compound, space group, functional, average volume per atom [Å3/atom]
orthorhombic AsIn₃P₂, C222, GFN1-xTB (tight binding), 27